Computed values

compound & space group & case & functional & remark & result \\
\hline
Mo2C & Pbcn & dissolved Hf, rich limits set by the pure elements or spontaneous vacancies, ignoring other compounds & optB86b-vdW on r2SCAN geometries & the same calculation in r2SCAN missed its lab check & activation energy for Mo-vacancy-mediated diffusion at equilibrium under Mo-rich conditions, referenced to the most stable site 5.35 eV; activation energy for Mo-vacancy-mediated diffusion at equilibrium under C-rich conditions, referenced to the most stable site 5.07 eV \\
MoC (molybdenum monocarbide) & P$\bar{6}$m2, No. 187 & Ga in solid solution, rich limits set by the pure elements or spontaneous vacancies, ignoring other compounds & RPBE on r2SCAN geometries & the same calculation in r2SCAN missed its lab check; this route is in doubt & activation energy for Mo-vacancy-mediated diffusion at equilibrium under Mo-rich conditions, referenced to the most stable site 7.73 eV; activation energy for Mo-vacancy-mediated diffusion at equilibrium under C-rich conditions, referenced to the most stable site 7.36 eV \\
Mo$_{3}$Si (trimolybdenum silicide) & Pm$\bar{3}$n, No. 223 & Rh in solid solution, rich limits set by the pure elements or spontaneous vacancies, ignoring other compounds & r2SCAN & this method missed its lab check; this route is in doubt & activation energy for Mo-vacancy-mediated diffusion at equilibrium under Mo-rich conditions, referenced to the most stable site 5.13 eV; activation energy for Mo-vacancy-mediated diffusion at equilibrium under Si-rich conditions, referenced to the most stable site 3.99 eV \\
Mo$_{3}$Al & Pm$\bar{3}$n, No. 223 & Ag in solid solution, rich limits set by the pure elements or spontaneous vacancies, ignoring other compounds & r2SCAN & this method missed its lab check; this route is in doubt & activation energy for Mo-vacancy-mediated diffusion at equilibrium under Mo-rich conditions, referenced to the most stable site 6.66 eV; activation energy for Mo-vacancy-mediated diffusion at equilibrium under Al-rich conditions, referenced to the most stable site 5.38 eV \\
MoP (molybdenum monophosphide) & P$\bar{6}$m2, No. 187 & W in solid solution, rich limits set by the pure elements or spontaneous vacancies, ignoring other compounds & RPBE on r2SCAN geometries & the same calculation in r2SCAN missed its lab check; this route is in doubt & activation energy for Mo-vacancy-mediated diffusion at equilibrium under Mo-rich conditions, referenced to the most stable site 6.17 eV; activation energy for Mo-vacancy-mediated diffusion at equilibrium under P-rich conditions, referenced to the most stable site 4.91 eV \\